O-site N in amorphous Ga-Zn mixed oxide ([Ga]:[Zn] = 1:1), on a host O site, original nearest neighbours Ga (1.86 Å), Ga (1.87 Å) and Zn (1.93 Å); hybrid DFT (HSE06) (remark: a learned potential made the glass; not checked against measurements, and a related check on crystals missed; one site in one model); energy of reaction of ½N₂ with the oxygen vacancy of charge 0 to give a filled site of charge -1 (Fermi level at the bottom of the conduction band, negative if energetically favourable) 0.12 eV; energy of reaction of ½N₂ with the oxygen vacancy of charge +2 to give a filled site of charge -1 (Fermi level at the bottom of the conduction band, negative if energetically favourable) -1.18 eV